formula, symmetry, system, theory, remark, result
Sc11Ti2Cu13O26, P1, far pair, r2SCAN0, doubtful: it includes the strain energy of another functional's geometry, pair interaction energy E_int (negative values indicate attraction) -0.070 eV
Nb2WMo, Fm-3m, "(110) surface, 9.0 Å film", DFT (r2SCAN), -, theoretical Eg 0.0 eV
Ca2BiAs, P4/mmm, "Sn substituting for Bi, 1 in 8", DFT (r2SCAN), -, energy of substitution 0.4 eV
(11-20) Hf3P4Ti surface, P3m1, 7.2 Å slab, rev-vdW-DF2, -, E_vac − EF 4.5 eV
Ag5Cu3, C2/m, -, DFT (r2SCAN), -, a 9.510 Å; unit cell dimension b 2.879 Å; c-axis length 9.248 Å; crystallographic density Dx 10.01 g/cc; average distance from each atom to its closest neighbor 2.632 Å; β (conventional cell) 107.0 degrees
Al3GaInP5, Cm, "neutral Ga_i, supercell of 30 atoms", hybrid DFT (HSE06), -, theoretical width of the largest electronic gap close to EF 1.553 eV; theoretical HOMO-LUMO gap 0.000 eV
GeNi5, -, "(100) surface slab, thickness of about 11 Å, with substitution of the outermost Ni by Pt", DFT-PBEsol, -, E_vac − EF 5.3 eV
Mg8N4HF3, R-3m, -, optB88-vdW, doubtful: it includes the strain energy of another functional's geometry, E_form -1.8 eV/atom
cassiterite (tin(IV) oxide), -, "Se_O, 1 in every 16 substituted", hybrid DFT (HSE06), -, a 4.867 Å; c-axis length 3.231 Å; average nearest-neighbor distance at the 3-coordinate dopant site 2.448 Å; volume change per atom 6.053 %
AgBa4Rh2, I-42d, -, hybrid DFT (HSE06), -, "near-Fermi-level density of states (DOS, window half-width ≈ 0.4 eV) 0.406 states/eV per atom"
NbS4Ta, P2/m, -, DFT (LDA), -, theoretical Eg 0.0 eV
Mg2SSe4Zn3, R3m, "neutral V_Mg (site 2 of 2), vs. pure elements, 40 atoms/cell", hybrid DFT (HSE06), doubtful: it includes the strain energy of another functional's geometry, formation energy 5.5 eV
CaNi5Sc4, P4/mmm, -, DFT-PBEsol, -, K0 98 GPa
(100) CrV5 surface, Cmmm, 8.3 Å slab, DFT-PBEsol, -, "near-Fermi-level density of states (DOS, window half-width ≈ 0.2 eV) 1.394 states/eV per atom"
Au2CaSr2, P4/mbm, "Cd_Ca, 1 in every 6 substituted", hybrid DFT (HSE06), doubtful: it includes the strain energy of another functional's geometry, energy of substitution -0.1 eV
Cl2I2K2Mg, I4/mmm, "neutral H_i, supercell of 35 atoms", TASK, "doubtful: differences from other cells or methods may come from unequal k-meshes, smearings or other settings", maximum local spin moment 0.367 Bohr magnetons
F11Hf2NaV, C2/m, "Br_F (site 1 of 5), 1 in every 22 substituted", r2SCANh, doubtful, theoretical width of the largest electronic gap close to EF 3.133 eV
In2LaPd4, I4/mmm, -, optB86b-vdW, doubtful: it includes the strain energy of another functional's geometry, E_form -0.7 eV/atom
PtZn3, -, "(100) surface slab, film thickness ~8 Å", DFT-PBEsol, -, a 3.724 Å; unit cell dimension b 7.930 Å; average distance from each atom to its closest neighbor 2.591 Å; thickness between the outermost atoms 5.711 Å
trirutile magnesium ditantalate, -, "Re_Ta, 1 in every 8 substituted", TASK, -, total magnetic moment per cell 2.001 Bohr magnetons; maximum local spin moment 1.815 Bohr magnetons
(110) CaMgP2Sr surface, Cmc2_1, 8.2 Å slab, r2SCAN+D3(BJ), -, electron affinity χ 1.9 eV
Cu2Ga12LaSr, I4/mmm, -, BEEF-vdW, doubtful: it includes the strain energy of another functional's geometry, alloy formation enthalpy from the P4/mmm parent compounds SrCuGa6 and LaCuGa6 2.284 meV per atom
(010) FeNi5 surface, Cmmm, 20.8 Å slab, DFT (r2SCAN), doubtful: it includes the strain energy of another functional's geometry, surface energy per unit area 2.5 J/m^2
(10-10) Cu4InMn surface, P6_3mc, 12.7 Å slab, DFT-PBEsol, doubtful: the result may have an error that comes from the set-up or the analysis, maximum local spin moment 3.967 Bohr magnetons
Ga5Zr3, Cmcm, "Ti_Zr (9-fold site), 1 in every 12 substituted", DFT (r2SCAN), -, energy of substitution 0.5 eV
PtSi, -, "(100) film, about 8 Å thick, with Ge for the outermost Si", DFT (r2SCAN), -, "near-Fermi-level density of states (DOS, window half-width ≈ 0.2 eV) 0.394 states/eV per atom"
(11-20) AgAl6CuNi2 surface, P3m1, 8.2 Å slab, hybrid DFT (HSE06), -, theoretical Eg 0.0 eV
AgCNO, P2_1/m, "Ge_N, 1 in every 8 substituted", DFT (r2SCAN), doubtful: it includes the strain energy of another functional's geometry, energy of substitution 2.3 eV
D88 pentatitanium trisilicide, -, "In_Ti (15-fold site), 1 in every 20 substituted", HISS, -, "near-Fermi-level density of states (DOS, window half-width ≈ 0.4 eV) 0.382 states/eV per atom"
AsCdPSi, I2_12_12_1, -, r2SCAN+D4, doubtful: it includes the strain energy of another functional's geometry, alloy formation enthalpy from the I-42d parent compounds CdSiP2 and CdSiAs2 6.500 meV per atom
TaSi2, P3112, "Fe substituting for Si, 1 in 18", hybrid DFT (HSE06), -, "near-Fermi-level density of states (DOS, window half-width ≈ 0.4 eV) 0.239 states/eV per atom; spin polarization near EF -6.24 %; total magnetic moment per cell 3.601 Bohr magnetons; maximum local spin moment 3.315 Bohr magnetons"
(10-10) Al3Au2Hf3Ir surface, P-62m, 17.3 Å slab, HISS, -, "near-Fermi-level density of states (DOS, window half-width ≈ 0.2 eV) 0.338 states/eV per atom"